Simulation summary

Formula & Space group & Theory & Electron MFP at 300 K [nm] \\
\hline
ZrZnAl$_{2}$ & P4/mmm, tetragonal & phonons alone in PBEsol, at 300 K & 23.9 \\
NbGa$_{3}$ & I4/mmm, tetragonal & phonons alone in PBEsol, at 300 K & 25.7 \\
SrNiBN & P4/nmm, tetragonal & phonons alone in PBEsol, at 300 K & 7.4 \\
NaYbIn$_{4}$ & P$\bar{6}$m2, hexagonal & phonons alone in PBEsol, at 300 K & 8.9 \\
Ac$_{2}$Ni$_{2}$I & P$\bar{6}$m2, hexagonal & phonons alone in PBEsol, at 300 K & 3.9 \\
Zr$_{2}$B$_{2}$S & P6$_{3}$/mmc, hexagonal & phonons alone in PBEsol, at 300 K & 34.3 \\
Ti$_{4}$InAlC$_{2}$ & P$\bar{6}$m2, hexagonal & phonons alone in PBEsol, at 300 K & 17.3 \\
SrAg & Cmcm, orthorhombic & phonons alone in PBEsol, at 300 K & 15.3 \\
MgTi3ON3 & P4/mmm & phonons alone in PBEsol, at 300 K & 4.0 \\
CaNiCuP2 & I-4m2 & phonons alone in PBEsol, at 300 K & 15.0 \\
WCoP$_{2}$ & P6$_{3}$/mmc, hexagonal & phonons alone in PBEsol, at 300 K & 5.1 \\
RhCuGaAl & Cmme, orthorhombic & phonons alone in PBEsol, at 300 K & 49.3 \\